Calculated properties

Task: estimate the r2SCAN meta-GGA result for W in dilute solid solution in epsilon-tantalum nitride in No. 189 (remark: it replaces Ta).
Answer: solution energy E_sol at solute saturation 0.31 eV and solute relaxation volume -0.9 Å³ per solute atom